MnCdNi2 (I4/mmm) was studied in PBEsol+SOC, where its net magnetization equals 0.00 μ_B/atom.
Within GGA-PBEsol, MgNi2O3 (C2/m) (remark: doubtful: two programs disagree under PBEsol) is found to have a net magnetization of 0.33 μ_B/atom.
Within GGA-PBEsol, VPd7Ge2 (I4/mmm, #139) is found to have a net magnetization of 0.13 μ_B/atom.
Within HISS, Nb4Mn4Ni4Tl3Ga (P-43m, #215) (remark: not the ground state) is found to have a net magnetization of 0.92 μ_B/atom.
Within r²SCAN, Co5Pd4Ni (P3m1) (-1% uniaxial strain along [1-100]) is found to have a net magnetization of 1.16 μ_B/atom.
CrAsS4 (C2/m, #12) (starting from C2/m structure 1) was studied in PBEsol+SOC, where its net magnetization equals 0.50 μ_B/atom.
CuS2C2O6F6 (P-1, #2) (ε_[010] = -0.5%, uniaxial) was studied in LDA+U, where its net magnetization equals 0.06 μ_B/atom.
Co2Cu7 (P-31m, #162) was studied in r2SCAN+rVV10, where its net magnetization equals 0.37 μ_B/atom.